{"formula": "Cs2RbTlF6", "sg": "Fm-3m", "xc": "r²SCAN", "mean electron mass [electron masses]": 0.80}
{"formula": "Föppl-structure lithium peroxide", "xc": "r²SCAN", "mean electron mass [electron masses]": 0.94}